Computed values

Formula  Space group  System  Theory  Remark  Result
orthorhombic NaO(110) slab  Cmce  10.7 Å film  PBEsol+D3  -  theoretical band gap 2.1 eV
trigonal NiRe$_{2}$O$_{8}$  P$\bar{3}$m1  2D slab, 1 layer  r2SCAN+rVV10  doubtful  average electron effective mass 2.98 m_e